In5Ga3Se7S (P3m1) by PET-MAD-S 1.6+D3(BJ) (machine-learned potential) → elastic constant C44 9.20 GPa, Poisson's ratio (Hill average) 0.269